First-principles data

tetragonal P42/nmc Hf₀.₅Zr₀.₅O₂ co-doped with Y on 6.25% of cation sites and H on 3.12% of anion sites, σ = 0, single SQS configuration, Hf₁₅Zr₁₅Y₂O₆₂H₂ by r²SCAN+rVV10 → ECN of O 3.4, mean interatomic distance from O to its bonded neighbors 2.153 Å, ECN of H 2.8, mean interatomic distance from H to its bonded neighbors 2.122 Å
polar o-HfO₂ co-doped on the cation sublattice with La (6.25%) and Nb (6.25%), on a (001) polar-phase template at +2% epitaxial strain, in its own energetically favored orientation, one Hf₂₈La₂Nb₂O₆₄ quasirandom configuration by r²SCAN+rVV10 → ECN of O 3.2, mean interatomic distance from O to its bonded neighbors 2.135 Å
vacancy-compensated Ba-doped Hf₀.₅Zr₀.₅O₂ (monoclinic, P21/c) with 6.25% Ba on cation sites and 3.12% vacancies on O sites, on a (001) polar-phase template at 0% epitaxial strain, in its own energetically favored orientation, one Hf₁₅Zr₁₅Ba₂O₆₂ quasirandom configuration by r²SCAN+rVV10 → ECN of O 3.3, mean interatomic distance from O to its bonded neighbors 2.131 Å
La-doped antipolar orthorhombic Pbca Hf₀.₅Zr₀.₅O₂ with 12.5% La on the cation sites and 3.12% charge-compensating O vacancies on the O sites, on a (001) polar-phase template at -2% epitaxial strain, in its own energetically favored orientation, one Hf₁₄Zr₁₄La₄O₆₂ quasirandom configuration by r²SCAN+rVV10 → ECN of O 3.2, mean interatomic distance from O to its bonded neighbors 2.144 Å
tetragonal (P42/nmc) Hf0.25Zr0.75O2 with Sc on 12.5% of the cation sites and compensating vacancies on 3.12% of the O sites, stress-free, one quasi-random Zr21Hf7Sc4O62 cell by r²SCAN+rVV10 → ECN of O 3.5, mean interatomic distance from O to its bonded neighbors 2.157 Å
antipolar o-HfO₂ (Pbca) containing 6.25% Al and 6.25% Gd on a cation basis plus compensating V_O on 3.12% of the O sublattice, σ = 0, single SQS configuration, Hf₂₈Al₂Gd₂O₆₂ by r²SCAN+rVV10 → ECN of O 3.3, mean interatomic distance from O to its bonded neighbors 2.111 Å
tetragonal Hf₀.₂₅Zr₀.₇₅O₂:Si (P42/nmc, Si at 3.12% of cations), σ = 0, single SQS configuration, Zr₂₄Hf₇SiO₆₄ by r²SCAN+rVV10 → ECN of O 3.2, mean interatomic distance from O to its bonded neighbors 2.115 Å
polar orthorhombic Hf₀.₅Zr₀.₅O₂ (space group 29) with cation-site Sr at 6.25% and compensating O vacancies on 3.12% of the O sublattice, on a (001) polar-phase template at +2% epitaxial strain, in its own energetically favored orientation, one Hf₁₅Zr₁₅Sr₂O₆₂ quasirandom configuration by r²SCAN+rVV10 → ECN of O 3.2, mean interatomic distance from O to its bonded neighbors 2.140 Å
monoclinic (P21/c) ZrO₂ with La on 3.12% and Sc on 3.12% of cation sites and compensating vacancies on 1.56% of O sites, σ = 0, single SQS configuration, Zr₃₀LaScO₆₃ by r²SCAN+rVV10 → ECN of O 3.4, mean interatomic distance from O to its bonded neighbors 2.144 Å
polar orthorhombic Hf₀.₅Zr₀.₅O₂ (space group 29) with cation-site Y at 12.5% and compensating O vacancies on 3.12% of the O sublattice, on a (111) polar-phase template at +2% epitaxial strain, in its own energetically favored orientation, one Hf₁₄Zr₁₄Y₄O₆₂ quasirandom configuration by r²SCAN+rVV10 (remark: the best-oriented polar phase is strongly distorted) → ECN of O 3.3, mean interatomic distance from O to its bonded neighbors 2.155 Å
monoclinic (P21/c) Hf0.25Zr0.75O2 with Al on 6.25% of the cation sites and compensating vacancies on 1.56% of the O sites, stress-free, one quasi-random Zr23Hf7Al2O63 cell by r²SCAN+rVV10 → ECN of O 3.3, mean interatomic distance from O to its bonded neighbors 2.115 Å
Ba-doped, O-deficient tetragonal Hf₀.₇₅Zr₀.₂₅O₂ (P42/nmc) with Ba on 6.25% of cation sites and compensating vacancies on 3.12% of O sites, σ = 0, single SQS configuration, Hf₂₃Zr₇Ba₂O₆₂ by r²SCAN+rVV10 (remark: the tetragonal cell is distorted, and is tetragonal only on average) → ECN of O 3.3, mean interatomic distance from O to its bonded neighbors 2.143 Å
monoclinic (P21/c) Hf₀.₅Zr₀.₅O₂ with La on 3.12% of cation sites and H on 1.56% of anion sites, σ = 0, single SQS configuration, Zr₁₆Hf₁₅LaO₆₃H by r²SCAN+rVV10 → ECN of O 3.4, mean interatomic distance from O to its bonded neighbors 2.139 Å, ECN of H 2.9, mean interatomic distance from H to its bonded neighbors 2.076 Å